Simulation summary

Nb₃O₆N in #44
functional: r2SCAN meta-GGA
volumetric mass density: 4.74 g/cm^3
energy relative to competing phases: 70 meV per atom
E_coh per atom: 6.66 eV atom⁻¹

VOF₂ in #9
functional: r2SCAN meta-GGA
ΔE_f: -2.98 eV atom⁻¹

tetragonal Mn₂PtSn in #119
functional: r2SCAN meta-GGA
net magnetization: 0.01 Bohr magnetons per atom

LiBaCl₃ in #63
functional: r2SCAN+rVV10
volume per atom: 24.1 Å^3/atom

KTi₄As₅ in #187
functional: r2SCAN meta-GGA
volumetric mass density: 5.09 g/cm^3
energy relative to competing phases: 52 meV per atom
E_coh per atom: 4.31 eV atom⁻¹
DOS at the Fermi level: 0.63 per eV per atom

Li₁₀Ni₂₇Sn₃O₄₀ in #1
functional: r2SCAN+U
volumetric mass density: 5.97 g/cm^3
energy relative to competing phases: 47 meV per atom

LiZnHB₂O₅ in #1
functional: HSE06 hybrid DFT
calculated min. direct gap: 6.22 eV
volumetric mass density: 2.89 g/cm^3
energy relative to competing phases: 40 meV per atom

NaLi₂Cl₃ in #136
functional: r2SCAN meta-GGA
volumetric mass density: 1.66 g/cm^3
energy relative to competing phases: 49 meV per atom
E_coh per atom: 3.39 eV atom⁻¹

Li₁₀Hg₂S₇ in #8
functional: r2SCAN meta-GGA
calculated band-gap energy: 2.16 eV

LiAgGa₂S₄ in #82
functional: DFT (PBE)
volume per atom: 21.3 Å^3/atom

RbXeF5 in Cmc21
functional: r2SCAN meta-GGA
ΔE_f: -1.38 eV atom⁻¹

CsSnBr₃ in #12
functional: r2SCAN+rVV10
first-step mass loss due to Br release: 24.4 %

Sr₂ScO₄ in #139
functional: DFT (PBE)
volume per atom: 15.3 Å^3/atom

W5SiB2 in I4/mcm
functional: DFT (PBE)
modulus of rigidity: 147 GPa
modulus of elasticity in tension: 381 GPa

CaMnO₂ in #166
functional: r2SCAN meta-GGA
volumetric mass density: 4.33 g/cm^3
energy relative to competing phases: 46 meV per atom
E_coh per atom: 5.26 eV atom⁻¹

Ba₂FeSbO₆ in #65
functional: PBE+U
net magnetization: 0.00 Bohr magnetons per atom